Within GGA-PBEsol, the band of the rock of CH3 bonded to Si (the higher in wavenumber of 2 such; 2 modes per cell) at the reacting site after the step O-H* + SiMe3(NEt2) → O-SiMe2(NEt2)* + CH4 on α-cristobalite SiO2(101) with 4.9 single silanols per nm² (1.6 nm² cell) (remark: not checked against measurements; the product may have lower forms; rough, from few k-points) is found to have an IR intensity per cell summed over both in-plane directions of 200 km/mol.